Calculated properties

At the DD-RSH-CAM with spin-orbit coupling level, perovskite magnesium metagermanate shows a calculated excess of the least direct gap over the band gap by DD-RSH-CAM of 0.00 eV. According to DD-RSH-CAM, KClO3 [P-43m] has a calculated excess of the least direct gap over the band gap by DD-RSH-CAM of 0.00 eV. According to DD-RSH-CAM with spin-orbit coupling, BiOF [P213] has a calculated excess of the least direct gap over the band gap by DD-RSH-CAM of 0.02 eV. At the DD-RSH-CAM level, SiN₂ [Pa3̄, No. 205] shows a calculated excess of the least direct gap over the band gap by DD-RSH-CAM of 0.65 eV.